crystal	space group	system	method	remark	result	experimental value
Mo2GeSn	R-3m	-	TM	-	density of states within about 0.2 eV of the Fermi level 0.821 states/eV per atom	-
GaZnCa2	No. 225	-	SCAN	-	volume 24.2 Å³/atom	-
AgTaO3	C2/m	-	DFT-PBEsol	without LO-TO splitting	highest zone-center phonon frequency 913 cm-1	-
In2BNP2	No. 8	-	DFT-HSE06	-	volume 16.9 Å³/atom	-
downeyite (selenious anhydride)	-	(001) in-plane biaxial strain of -1%	rVV10	without LO-TO splitting	highest zone-center phonon frequency 868 cm-1	-
GaInO3	No. 36	-0.75% uniaxial deformation along [100]	r2SCAN+D4	-	theoretical smallest direct gap 2.335 eV	unstrained GaInO3 (β-Ga2O3 type, C2/m): band gap 3.3 eV (approximate)
GeSi7	P-43m	-1.2% uniaxial strain along [111]	Tersoff (force field)	-	energy relative to the unstrained cell 1.537 meV/atom; uniaxial stress, positive in tension -2.015 GPa	-
Ni2LuSi2	No. 139	-	BLYP	-	theoretical band gap 0.00 eV	-
SnCuYSeS2	No. 9	-	DFT-r2SCAN	-	static dielectric constant 22.4	-
Ir5Nb	No. 65	-	DFT-HSE06	-	formation energy -0.48 eV/atom	-
PbPdBaSi2	No. 107	-	DFT-r2SCAN	-	lowest optical phonon at the zone centre (negative if imaginary) 63.03 cm⁻¹	-
MgRb2CsCl5	No. 71	-	PET-OMat-S (machine-learned potential)	-	formation energy -2.10 eV/atom	-